Computed values

compound & case & method & remark & coverage-induced shift of the transition-state energy from its clean-surface value, both relative to the gas phase [eV] \\
\hline
surface reaction CH₃CH₂OH(ads) → CH₃CH₂O(ads) + H(ads) on Ru(0001) precovered with 1.9 ethylcyclopentadienyl groups per nm² & 1.59 nm² cell & optB88-vdW//rev-vdW-DF2 & the same calculation in rev-vdW-DF2 missed its lab check on clean surfaces' barriers; it binds differently on the clean surface; the clean surface's cell may differ in width & -0.02 \\
the reaction HF* → F* + H* on Mo(110) precovered with 11.6 C per nm² & 1.12 nm² cell & optB88-vdW//rev-vdW-DF2 & the same calculation in rev-vdW-DF2 missed its lab check on clean surfaces' barriers; the layer has a lower arrangement that the search missed; the surface itself rearranges; counts from the reactant's rearranged layer; the search may have missed a lower arrangement of the layer; may include a further rebuilding of the surface & 0.11 \\